[r2SCAN meta-GGA] Zr6AuSn2 [P31m]: lattice constant a = 7.934 Å, lattice constant c = 3.706 Å